Calculated properties

Q: What does r²SCAN+D3(BJ) give for a nanosheet of S4 Sb6 Se2 Te3 in Cm (2 layers)?
A: The m$_{h}$* (harmonic average over directions) is 0.546 mₑ.

Q: What does PBEsol give for Be1 Cd3 Hg1 S1 Te4 in Pm (remark: doubtful: the gap is so narrow that the bands may be inverted)?
A: The m$_{h}$* (harmonic average over directions) is 0.112 mₑ.

Q: What does vdW-DF-C09 give for Hf1 La2 Mg1 O6 in R-3?
A: The m$_{h}$* (harmonic average over directions) is 1.070 mₑ.

Q: What does r²SCAN+D4 give for Au1 Ba2 Br1 O2 in R-3m (remark: doubtful)?
A: The m$_{h}$* (harmonic average over directions) is 4.453 mₑ.

Q: What does rev-vdW-DF2 give for Br1 I5 Ir2 in Cm (remark: doubtful)?
A: The m$_{h}$* (harmonic average over directions) is 1.767 mₑ.

Task: estimate the optB88-vdW result for Hf2 S3 Se1 in Pm.
Answer: m$_{h}$* (harmonic average over directions) 0.339 mₑ

Task: estimate the r2SCAN result for Ag3 Cs3 P2 in R-3m.
Answer: m$_{h}$* (harmonic average over directions) 1.073 mₑ, Voigt–Reuss–Hill shear modulus 8.12 GPa, E$_{Hill}$ 21.78 GPa, c$_{11}$ 34.41 GPa, c$_{12}$ 12.06 GPa and c$_{13}$ 18.51 GPa

Q: What does r2SCAN give for Si3GeO8 in P21212?
A: The m$_{h}$* (harmonic average over directions) is 2.738 mₑ and the ΔH$_{mix}$ relative to SiO$_{2}$ (P212121) and GeO$_{2}$ (P212121) is 9.319 meV atom⁻¹.

Task: estimate the PBEsol result for Au1 Br5 K2 in I4mm.
Answer: m$_{h}$* (harmonic average over directions) 0.323 mₑ

Task: estimate the r²SCAN+D3(BJ) result for a nanosheet of Ni1 O2 in R-3m (4 layers) (remark: doubtful: two programs disagree under rVV10).
Answer: m$_{h}$* (harmonic average over directions) 2.871 mₑ

Task: estimate the AM05 result for Pb5 S4 Se1 in I4/m.
Answer: m$_{h}$* (harmonic average over directions) 0.131 mₑ

Q: What does LDA give for Hf1 Pt1 S4 in C2/m?
A: The m$_{h}$* (harmonic average over directions) is 0.494 mₑ.

Task: estimate the HSE06 result for Na3 P2 Sb1 Sr3 in P-62m.
Answer: m$_{h}$* (harmonic average over directions) 0.391 mₑ

Q: What does LDA give for S4 Se2 Sn3 in C2/m?
A: The m$_{h}$* (harmonic average over directions) is 0.825 mₑ.

Q: What does TASK give for Ba1 O3 Pd1 in C2/m (remark: doubtful)?
A: The m$_{h}$* (harmonic average over directions) is 2.551 mₑ.

Q: What does r2SCAN give for Hf2 Mg1 O5 in Cmcm (remark: doubtful)?
A: The m$_{h}$* (harmonic average over directions) is 1.050 mₑ.

Task: estimate the rev-vdW-DF2 result for a sheet of BiInSb2Te6 in Pm (1 layer) (remark: doubtful: the gap is so narrow that the bands may be inverted).
Answer: m$_{h}$* (harmonic average over directions) 0.463 mₑ

Task: estimate the PBEsol result for β-Y2NCl3 in C2/m.
Answer: m$_{h}$* (harmonic average over directions) 2.410 mₑ

Q: What does PBEsol give for N4 Nb1 O2 Ta1 Y2 in Pm?
A: The m$_{h}$* (harmonic average over directions) is 0.909 mₑ, the Voigt–Reuss–Hill shear modulus is 68.35 GPa, the E$_{Hill}$ is 181.9 GPa, the maximum phonon frequency at Γ (simulation cell) is 863.6 cm^-1, the ΔH$_{mix}$ relative to YNbN$_{2}$O (Pmc21) and YTaN$_{2}$O (Pmc21) is 0.446 meV atom⁻¹ and the Poisson's ratio (Hill) is 0.331.

Task: estimate the r2SCAN result for B2 Ba2 N6 Pb3 Sr1 in I4mm.
Answer: m$_{h}$* (harmonic average over directions) 0.298 mₑ and median optical transition energy 3.976 eV

Task: estimate the r2SCAN result for K2Pd3Te4 in Fmmm.
Answer: m$_{h}$* (harmonic average over directions) 0.624 mₑ

Task: estimate the OFR2 result for Mg1 Pb3 S4 in R-3m.
Answer: m$_{h}$* (harmonic average over directions) 0.217 mₑ

Q: What does r2SCAN give for Hg2 Mg2 S7 Zn3 in Cm?
A: The m$_{h}$* (harmonic average over directions) is 0.492 mₑ.

Task: estimate the r²SCAN+D3(BJ) result for a nanosheet of O4 Sn3 in P2$_{1}$/c (1 layer).
Answer: m$_{h}$* (harmonic average over directions) 1.689 mₑ

Task: estimate the r2SCAN result for Ba1 F6 Pb1 in R-3 (remark: doubtful).
Answer: m$_{h}$* (harmonic average over directions) 3.477 mₑ

Q: What does PBEsol give for Cd4 Se1 Te3 in P-43m?
A: The m$_{h}$* (harmonic average over directions) is 0.130 mₑ, the maximum phonon frequency at Γ (simulation cell) is 166.8 cm^-1 and the ΔH$_{mix}$ relative to CdSe (F-43m) and CdTe (F-43m) is 9.902 meV atom⁻¹.

Q: What does LDA give for Ba1 Bi1 F1 Mg1 in P4/nmm?
A: The m$_{h}$* (harmonic average over directions) is 0.310 mₑ.

Task: estimate the r2SCAN result for S4 Sb4 Se4 Si1 in Imm2 (remark: doubtful).
Answer: m$_{h}$* (harmonic average over directions) 0.574 mₑ

Q: What does r²SCAN+D3(BJ) give for Ga1 In7 Se8 in Cm?
A: The m$_{h}$* (harmonic average over directions) is 0.232 mₑ.

Task: estimate the LDA result for a nanosheet of I2 O1 Ta1 in C2/m (1 layer) (remark: doubtful).
Answer: m$_{h}$* (harmonic average over directions) 1.418 mₑ

Q: What does r2SCAN give for Al2 Cu4 In1 Sc1 Se8 in Amm2?
A: The m$_{h}$* (harmonic average over directions) is 0.396 mₑ and the ΔH$_{mix}$ relative to Cu$_{2}$ScAlSe$_{4}$ (I-42m) and Cu$_{2}$InAlSe$_{4}$ (I-42m) is 0.473 meV atom⁻¹.

Task: estimate the BEEF-vdW result for Cs3Ag2Cl3Br2 in I4/mmm.
Answer: m$_{h}$* (harmonic average over directions) 1.021 mₑ